formula & system & functional & ¹¹B nuclear quadrupole coupling eQV_zz/h [MHz] & Voronoi spin population of the atom [electrons] \\
\hline
hexagonal BN & B_N, at the measured lattice, charge -1, spin 1/2, about C3v symmetry, nucleus: B with 2 N at 1.46 Å and 1 B at 1.57 Å, 1.57 Å from the atom with the most spin, mean of 3 alike & r2SCAN on HSE06 geometries & 4.44 & 0.091 \\